near-interface Ge dangling bond with two Si and one Ge back-bonds at SiO2 on strain-relaxed Si0.75Ge0.25(001), Si0.75Ge0.25 side of interface 1, d = 0.9 Å | TASK (remark: one site in one model; shallow levels aren't counted) | energetically favoured charge state with EF at the top of the Si0.75Ge0.25 valence band 0.00 e | stable charge state at the CBM of Si0.75Ge0.25 -1 e